Computed values

compound & space group & functional & theoretical minimum direct energy gap [eV] \\
\hline
InNa$_{2}$BO$_{4}$ & I-4 & TASK & 4.588 \\